DFT results

When (1-ethyl-1,4-cyclohexadiene)(ethylbenzene)ruthenium adsorbed on a full inhibitor layer of butylphosphonic acid (bound by BuPO3H2 + OH* → PC4H10O3* + H2O; 3.4 per nm²) on a-SiO2 slab with 4.1 surface OH per nm² (in-plane cell area 1.45 nm²) is calculated with rev-vdW-DF2//r2SCAN+rVV10 (remark: not checked against measurements; one patch of a glass that a learned potential made; the slab has a lower form), the molecular E_ads, negative for exothermic adsorption is -0.87 eV.